crystal, space group, case, method, remark, formation energy [eV]
SnGe3Si, "P1, #1", "neutral Ge vacancy (next to 1 Si and 3 Sn), 30-atom cell, from the pure elements", DFT (PBEsol), -, 1.07
MgNi9Sb2, P4/mmm, "neutral Sb vacancy, 48-atom cell, from the pure elements", SevenNet-0 (machine-learned potential), -, 2.52
Mg2Sc2Au2AgZn, "P-4m2, #115", "neutral Mg vacancy, 32-atom cell, from the pure elements", DFT (PBEsol), -, 1.89
Ba2Ag3Al4Sn, "P-4m2, #115", "neutral Ba vacancy, 30-atom cell, from the pure elements", DFT-LDA, doubtful: it includes the strain energy of another functional's geometry, 3.81
Sn2Pt3S3Se7, "P3m1, #156", "neutral S antisite on the Se site (site 3 of 7), 45-atom cell, from the pure elements", HSE06 hybrid DFT, doubtful: it includes the strain energy of another functional's geometry, -0.15
Sc3Bi2Se, C2/m, "neutral Bi vacancy (site 2 of 3), 36-atom cell, from the pure elements", DFT (PBEsol), -, 2.45
hafnium tetraiodide, "P-1, #2", "neutral H at an interstitial site, 30-atom cell, Hf-rich", MS0, doubtful: it includes the strain energy of another functional's geometry, 1.87
WMoSe4, "R3m, #160", "neutral Se antisite on the Mo site, 24-atom cell, from the pure elements", HSE06 hybrid DFT, doubtful: it includes the strain energy of another functional's geometry, 5.93
NbW3S5Se3, P3m1, "neutral S vacancy (site 2 of 5), 36-atom cell, from the pure elements", GAM, doubtful: it includes the strain energy of another functional's geometry, 2.74
LaAsS, Pnma, "neutral La vacancy, 48-atom cell, from the pure elements", r2SCAN+rVV10, -, 8.35
Ag2Cu3Al8, Cmmm, "neutral Al vacancy (10-fold site), 26-atom cell, from the pure elements", PET-OMAD-S (machine-learned potential), -, 1.33
NiC2N2S2, "C2/m, #12", "neutral C interstitial, 42-atom cell, from the pure elements", rVV10, -, 2.01
CaSn2Sb, "P4/mmm, #123", "neutral Sn interstitial, 32-atom cell, from the pure elements", HSE06 hybrid DFT, doubtful: it includes the strain energy of another functional's geometry, 1.54
ScPdAg, "Cmcm, #63", "neutral Ag antisite on the Pd site, 36-atom cell, from the pure elements", PET-OMAD-S (machine-learned potential), -, 1.12
CaMg8Cu4, C2/m, "neutral Cu vacancy, 26-atom cell, from the pure elements", PET-OMat-S (machine-learned potential), -, 1.04
Ba3Sr5Ti8O24, "P4/mmm, #123", "neutral Sr vacancy (site 4 of 4), 40-atom cell, from the pure elements", rSCAN, doubtful: it includes the strain energy of another functional's geometry, 9.75